Rh single atom on free-standing 1H-phase MoS2 monolayer with one Re dopant occupying one Mo site, at the top of the penetration barrier; r2SCAN+rVV10; minimum Rh–Mo distance 2.56 angstrom; sheet deformation energy 6.53 eV